At the r2SCAN+rVV10 level, the etch step Cl(g) → Cl (on its neighbour Si), with none of the surface's bonds parted (the first reaction of Cl• near the Si-Si back bond of (*Si)2(*SiCl)SiCl; doped with As; As in place of a subsurface Si, two bonds from the site) on Si(100)(2×1)-Cl, one Cl atop each dimer atom (surface unit cell of 1.18 nm²) (remark: the etchant has already bound at the start; the saddle may be that of another motion) shows a Si-Cl distance at the transition state (a bond that the reaction forms) of 2.56 Å and a lower bound on the transition state's imaginary frequency of 68 cm-1.
According to r2SCAN+rVV10, the etch step (*O)2SiF2 + Cl(g) → (*O)SiClF2 + *O• (Cl• breaking the Si-O back bond, from the Si side; once the site has reacted with 1 HF) on α-cristobalite SiO2(101) with 4.9 F atoms per nm² (surface unit cell of 1.63 nm²) has a Si-Cl distance at the transition state (a bond that the reaction forms) of 2.07 Å, a Si-O distance at the transition state (a bond that the reaction breaks) of 2.05 Å and a lower bound on the transition state's imaginary frequency of 216 cm-1.